At the RPBE//r²SCAN+rVV10 level, the etch step (*Si)2(*SiBr)SiBr + Br2(g) → (*Si)2SiBr2 + *SiBr2 (Br2 breaking the Si-Si dimer bond) on Si(100)-(2×1), with one Br on each dimer atom (1.18 nm² cell) (remark: not checked against measurements) shows an initial-state adsorption energy E_ads (negative values indicate binding) of 0.12 eV. According to HSE06-D3(BJ)//r²SCAN+rVV10 with a ωB97M-V cluster correction, the reaction O-H* + WF6 → O-WF5* + HF (first ligand exchange) on amorphous SiO₂ with a surface OH density of 4.1 nm⁻² (1.45 nm² supercell) (remark: not checked against measurements; one patch of a glass that a learned potential made) has an initial-state adsorption energy ΔE_ads (negative if energetically favourable) of -0.63 eV, a reaction energy from separated reactants to separated products of 0.06 eV, a reaction energy ΔE_r before product desorption, referenced to the separated reactants of -0.40 eV and an E_des of the gas-phase product of 0.47 eV.